First-principles data

crystal  symmetry  system  functional  net magnetic moment μ [μB per atom]
HfMoN2F2  P-4m2  fixed HfZrN2F2 cell  TPSS  0.33